{"formula": "sphalerite zinc telluride", "case": "tungsten at the zinc position (W_Zn)", "xc": "r2SCAN+rVV10 with HSE06 band edges", "remark": "a further charge may be stable", "highest stable charge [e]": 2}